DFT results

r2SCAN+D3(BJ) predicts that ordered Ba0.5Sr0.5Bi2O4 (Cm) has an energy of mixing from SrBi2O4 and BaBi2O4 in the C2/m structure of 3.879 meV/atom.